| compound | space group | case | method | volume [Å³ per atom] |
|---|---|---|---|---|
| Sr4BaN2S2 | C2/m | - | PBEsol | 25.3 |
| TiCs2Se3 | Cmcm | +1% equibiaxial strain in (010) | SG4 | 34.4 |